Calculated properties

* AgAsCO [No. 11]: LDA volume 18.7 Å³/atom
* ordered Sc$_{0.5}$Ga$_{0.5}$N [No. 156], -1.5% uniaxial deformation along [1$\bar{1}$00]: HSE06 computed smallest direct gap 3.470 eV, energy relative to the unstrained cell 1.772 meV/atom, uniaxial stress, positive in tension -2.889 GPa
* barium gold zinc silicide (BaAuZn$_{2}$Si) [No. 107]: HSE06 formation energy -0.41 eV/atom
* cubic BaF2 [Fm-3m], started as C2/m: LDA energy relative to the fluorite structure 0.000 meV/atom
* CaAg$_{3}$Ga$_{2}$ intermetallic [No. 65]: PBEsol density of states within about 0.2 eV of the Fermi level 0.343 states/eV per atom, shear modulus (Hill average) 36.12 GPa, Young's modulus (Hill average) 94.23 GPa, Drude plasma energy (mean over directions) 5.978 eV, resistivity times mean free path, ρλ (mean over directions) 12.70 10⁻¹⁶ Ω m², Poisson's ratio (Hill average) 0.304
* CsRbLi2BrCl3 [Cm]: HSE06 formation energy -1.97 eV/atom
* Au$_{3}$Sn intermetallic [No. 194]: optPBE-vdW density of states within about 0.2 eV of the Fermi level 0.309 states/eV per atom
* AlBPSb [No. 156], +1% biaxial strain parallel to (0001): PBEsol+SOC energy relative to the unstrained cell 2.555 meV/atom, mean in-plane stress, positive in tension 2.113 GPa
* Al$_{4}$PBiSb$_{2}$ [No. 115]: PET-OMat-S (machine-learned potential) lowest optical phonon at the zone centre (negative if imaginary) 45.90 cm⁻¹
* ordered Rb$_{2}$S$_{0.5}$Se$_{0.5}$ [No. 166]: PET-OMAD-S (machine-learned potential) bulk modulus 16 GPa
* silver mercury gallium sulfide (AgHg$_{2}$GaS$_{4}$) [No. 121], +2% biaxial strain parallel to (001): r2SCAN volume 23.9 Å³/atom
* WZnAl2 [I-4m2], -2% biaxial strain in the (001) plane: PBEsol volume 14.0 Å³/atom
* Zr$_{4}$Pt$_{4}$PbGeSn$_{2}$ [No. 8]: PBEsol (remark: doubtful) mean electronic relative permittivity 17.79, long-wavelength refractive index (mean over directions) 4.218
* TaZnAl$_{2}$ intermetallic [No. 119]: PBEsol+SOC density of states within about 0.2 eV of the Fermi level 0.340 states/eV per atom
* ordered Cs$_{0.25}$Rb$_{0.75}$I$_{2}$ [No. 8]: PBEsol density 3.852 g/cm³, mean distance to the nearest neighbour 3.265 Å, lattice constant a 20.90 Å, lattice constant b 6.823 Å, lattice constant c 9.539 Å, β of the conventional cell 117.1 °
* CdHOBr [No. 186]: PBEsol lowest optical phonon at the zone centre (negative if imaginary) 26.49 cm⁻¹, mean electronic relative permittivity 4.308, long-wavelength refractive index (mean over directions) 2.076, birefringence (extraordinary less ordinary index) -0.103